Calculations on ordered BiSbS$_{1.5}$Te$_{1.5}$ (space group Cm) with PBE+D3(BJ) yield an average spacing between adjacent layers of 9.629 Å.
With PBE+D3(BJ), we obtain for In6Se5S (space group Cm) an average spacing between adjacent layers of 8.273 Å.
With PBE+D3(BJ), we obtain for BiSbTe$_3$ (space group C2/m) an average spacing between adjacent layers of 10.01 Å.
Calculations on ordered SnS$_{1.5}$Se$_{0.5}$ (space group C2/m) with r2SCAN+D3(BJ) yield an average spacing between adjacent layers of 6.067 Å.
Calculations on ordered BiSbSe$_{1.5}$Te$_{0.5}$S (space group Pm) with PBE+D3(BJ) yield an average spacing between adjacent layers of 9.509 Å.
With PBE+D3(BJ), we obtain for SnMoS$_4$ (space group Cm) an average spacing between adjacent layers of 5.605 Å.
With PBE+D3(BJ), we obtain for ordered Sb$_2$Se$_{1.5}$Te$_{1.5}$ (space group Cm) an average spacing between adjacent layers of 9.672 Å.
Calculations on Hf$_2$ZrSe$_6$ (space group C2/m) with PBE+D3(BJ) yield an average spacing between adjacent layers of 6.061 Å.
Calculations on NbMoS$_4$ (space group C2/m) with PBE+D3(BJ) yield an average spacing between adjacent layers of 5.938 Å.
With PBE+D3(BJ), we obtain for SnSSe (space group C2/m) an average spacing between adjacent layers of 5.912 Å.
Calculations on BiSbS$_3$ (space group Cm) with PBE+D3(BJ) yield an average spacing between adjacent layers of 8.821 Å.
With r2SCAN+D3(BJ), we obtain for ZrSn$_2$S$_6$ (space group C2/m) an average spacing between adjacent layers of 5.923 Å.
With PBE+D3(BJ), we obtain for MoSeTe (space group Pm) an average spacing between adjacent layers of 6.563 Å.
Calculations on ScNbS$_4$ (space group P2/m) with PBE+D3(BJ) yield an average spacing between adjacent layers of 5.543 Å.
With r2SCAN+D3(BJ), we obtain for Sn3S2Se4 (space group C2/m) an average spacing between adjacent layers of 6.166 Å.
With PBE+D3(BJ), we obtain for Hf$_3$TaS$_3$Se$_5$ (space group Pm) an average spacing between adjacent layers of 5.986 Å.